1. C2 Si1 Zr1 in P63mc, biaxial ε∥ = -2.25%, (0001) plane: PBEsol energy relative to the unstrained structure 14.81 meV/atom, mean in-plane normal stress in the tension-positive convention -8.178 GPa
2. ordered In0.2Ga0.6Al0.2N in R3m, biaxial ε∥ = +1.6%, (0001) plane: PBEsol energy relative to the unstrained structure 7.127 meV/atom, mean in-plane normal stress in the tension-positive convention 5.809 GPa